compound & case & method & remark & binding energy per atom against isolated adatoms (positive if bound) [eV] & energy to detach one atom as an isolated adatom [eV] & energy per atom relative to the bulk metal [eV] & binding energy per atom against free atoms (positive if bound) [eV] & energy to split into adsorbed clusters of 4 and 2 atoms [eV] & energy to split into adsorbed clusters of 3 and 3 atoms [eV] \\
\hline
α-Al$_2$O$_3$(0001)-supported Rh_6 cluster (bare support) & most favorable adsorption geometry found, cluster unreacted with the surface & PBEsol & the same calculation in r2SCAN+rVV10 missed its lab check; the flat form isn't level & 1.99 & 2.59 & 2.21 & 4.46 & 3.40 & 4.47 \\